Simulation summary

Task: estimate the HSE06 (partly with r2SCAN force constants) + T-matrix and Boltzmann transport result for a P atom occupying a Mg lattice site (P_Mg) in MgO (magnesium monoxide) (space group Fm-3m, #225) (+1 charge state, excluding phonon scattering by free carriers) (remark: the same calculation in r2SCAN missed its lab check on dopants that give free carriers; the defect's scattering is probably a little low).
Answer: defect concentration for a 10% reduction in lattice thermal conductivity at 300 K 2.6e+19 per cm³ and defect concentration for a 50% reduction in lattice thermal conductivity at 300 K 4.2e+20 per cm³

Task: estimate the r2SCAN+rVV10 result for Cu_1 on W(110).
Answer: closest W separation at the diffusion saddle point (lowest-barrier hop) 2.48 Å, Δz from the clean surface's topmost atom, at the saddle point of the hop with the lowest activation energy 2.03 Å, q_Bader(TS), lowest-barrier hop -0.18 e and unsigned Hirshfeld spin moment of the adatom in the transition state for the easiest hop 0.00 Bohr magnetons

Q: What does harmonic transition-state theory on RPBE//rev-vdW-DF2 give for the reaction Rh(Me-amd)* → Rh* + Me-amd* on Rh(111) (Me-amd: N,N'-dimethylacetamidinate) (remark: the saddle has no imaginary mode on a rigid slab)?
A: The log₁₀ of the forward rate constant k_f (s⁻¹) at 200 °C is 12.4, the log₁₀ of the forward rate constant k_f (s⁻¹) at 300 °C is 12.5, the log₁₀ of the forward rate constant k_f (s⁻¹) at 400 °C is 12.6 and the log10 of the site-normalized backward rate constant in s⁻¹ at unit coverages, 300 °C is 10.6.

Q: What does transition-state theory on r2SCAN+rVV10 give for the reaction Co(CO)3(NO) → Co(CO)2(NO)* + CO on methyl-functionalized amorphous SiO2 (model of SiOCH) with 2.8 Si-CH3/nm² and 1.4 OH/nm² (1.45 nm² supercell, gas pressure 10 Pa) (remark: this method missed its lab check on sticking probabilities; one patch of a glass that a learned potential made; the slab may have a lower form)?
A: The Arrhenius activation energy of the reaction from the adsorbed state at 250 °C is 1.51 eV, the log10 of the attempt frequency for reaction from the adsorbed state in s⁻¹ at 250 °C is 13.4, the log10[k(250 °C)/s⁻¹] for the adsorbed precursor state reacting is -1.1, the base-10 logarithm of the reverse rate coefficient in s⁻¹ at 250 °C is 9.4 and the log10 of the reaction probability at 250 °C is -14.1.

Q: What does r2SCAN+rVV10 give for rutile-type TiO2 with 1 Sc on the Ti sublattice and 1 F on the O sublattice per 8-formula-unit cell (zero-stress geometry, most favorable configuration found, SG Imm2) (remark: not checked against measurements)?
A: The calculated E_gap is 2.41 eV.

Task: estimate the r2SCAN molecular dynamics result for one impact of a neutral 5 eV O atom on clean monoclinic HfO2(-111) surface (incident along the normal, aimed at a point 0.1 Å from the highest Hf atom, on a line that passes 1.69 Å from O at the top and 0.10 Å from Hf 0.9 Å below the top, slab at 0 K, depths below the host's highest atom, negative above it) (remark: the total energy wasn't well conserved; one trajectory, not a mean).
Answer: kinetic energy (KE) of the bombarding particle after 1.2 fs 5.05 eV, kinetic energy (KE) of the bombarding particle after 9.2 fs 5.15 eV, kinetic energy (KE) of the bombarding particle after 17.1 fs 5.46 eV, kinetic energy (KE) of the bombarding particle after 24.7 fs 5.87 eV, kinetic energy (KE) of the bombarding particle after 34.5 fs 0.45 eV and kinetic energy (KE) of the bombarding particle after 45.4 fs 4.20 eV

Task: estimate the r2SCAN on r2SCAN+rVV10 geometries result for an Sc_Al–V_N pair at the 180° domain wall lying in the (10-10) plane of wurtzite AlN (inversion domain boundary of zigzag IDB* type, charge state +1, defect occupying (0.333, 0.667, 0) and (0.333, 0.667, 0.5) in paraelectric-cell coordinates, wall area per defect 93 Å², wall advancing as a flat plane) (remark: not checked against measurements; uncorrected for its images' field, which can attract the wall).
Answer: E_a for the wall step through the defect, easier direction 2.794 eV, energy barrier for the domain wall to step through the defect in the harder direction 3.311 eV, overall energy barrier for the domain wall to pass the defect, easier direction 3.315 eV and overall energy barrier for the domain wall to pass the defect, harder direction 3.580 eV

Task: estimate the r2SCAN+rVV10 on rescaled rev-vdW-DF2 geometries result for C in-diffusion at Si-terminated NiSi2(111) (starting at the energetically preferred surface site and ending at the preferred site in the first 2.58 Å below the surface, 2.0 C atoms/nm²) (remark: not checked against measurements).
Answer: energy barrier for the entire pathway, neglecting zero-point vibrational energy 1.00 eV

Task: estimate the r2SCAN-D4//ωB97X-D3(BJ) result for the gas-phase ion-pair formation e⁻ + GaMe2(OPh) → GaMe2⁺ + OPh⁻ + e⁻ (remark: not checked against measurements).
Answer: thermochemical reaction threshold ΔE(0 K) 7.15 eV

Task: estimate the RPBE ΔSCF on r2SCAN+rVV10 geometries result for an N atom (in C8H25N4Ti, which has no bond to the surface; bonded to H, 2 C and Ti) of reacted Ti(NMe2)4 (turned into C8H25N4Ti (with H from the slab, with no bond to the surface)) on Ru(0001), with a full layer of H in fcc hollows (coverage 0.99 per nm²) (remark: not checked against measurements; other products may be lower; the hole is probably overscreened in this small cell; a charge-transfer final state, so the main line may lie higher).
Answer: XPS chemical shift of N 1s relative to nitrogen bonded to 2 C and Ti in gaseous tetrakis(dimethylamido)titanium, corrected by adding the adsorbate-free substrate's work function 2.87 eV

Task: estimate the harmonic transition-state theory on r2SCAN+rVV10//rev-vdW-DF2 result for the elementary step SiH3CH3* → CH3* + SiH3* on Ni-terminated δ-phase Ni2Si(100) (b < a < c setting) (remark: the same calculation in rev-vdW-DF2 missed its lab check on barriers; it probably has a faster way to split; an earlier saddle may be higher).
Answer: log₁₀ of the forward rate constant k_f (s⁻¹) at 200 °C 3.1, log₁₀ of the forward rate constant k_f (s⁻¹) at 300 °C 4.8, log₁₀ of the forward rate constant k_f (s⁻¹) at 400 °C 6.0, log10 of the site-normalized backward rate constant in s⁻¹ at unit coverages, 300 °C 4.2 and log10 of the reactive sticking coefficient at 300 °C 0.0

Q: What does HSE06 give for a Ta atom occupying a Si lattice site (Ta_Si) in 4H-carborundum (at a cubic (k) Si lattice site, total spin moment 0 μB in the +1 charge state and 1 μB in the 0 charge state) (remark: such energies were too low in their lab check)?
A: The E_em for electron capture at q = +1 (vertical, if radiative) is 0.29 eV, the vertical excitation energy from the defect level to the CBM, initial charge state 0 is 1.01 eV, the vertical photoluminescence energy for hole capture at charge 0 is 2.13 eV and the vertical optical ionization energy, hole to the valence band, initial charge state +1 is 2.85 eV.